Computed values

Formula  Space group  System  Method  Result
MgCaSrAsP  Cmc21  at 300 kelvin  r²SCAN+rVV10  κL along a in a single 100 nm grain 3.2 W/(m·K); κL ∥ b (within one 100 nm grain) 1.6 W/(m·K); lattice thermal conductivity κL of an individual 100 nm crystallite along the c axis 2.1 W/(m·K)
ordered Mg0.75Zn0.25O  Pmmm  at 600 kelvin  r²SCAN  median mean free path Λ of thermal energy carriers 27 nm; v_median of heat-carrying phonons 5.0 km s⁻¹; median phonon scattering time for heat-carrying modes 5.8 ps